formula & symmetry & case & theory & remark & ²⁷Al isotropic hyperfine coupling constant [MHz] & ²⁷Al dipolar hyperfine coupling b (A$_∥$ = a$_{iso}$ + 2b) [MHz] \\
\hline
w-AlN & - & oxygen-silicon pair (O$_{\mathrm{N}}$–Si$_{\mathrm{Al}}$), charge +1, spin 1/2, about Cs symmetry, nucleus: Al with 4 N at 1.88 to 1.91 Å, 2.99 Å from the atom with the most spin, mean of 2 alike & HSE & this charge is never the stable one; the isotropic part lacks core polarization & 5.59 & 1.13 \\
alpha-Al$_2$O$_3$ & R$\bar{3}$c, #167 & hafnium-vacancy pair (Hf$_{\mathrm{Al}}$–V$_{\mathrm{Al}}$), charge -1, spin 1/2, about C1 symmetry, nucleus: Al with 6 O at 1.83 to 1.96 Å, 1.87 Å from the atom with the most spin & r2SCAN on HSE06 geometries & the isotropic part lacks core polarization & -22.8 & 1.00 \\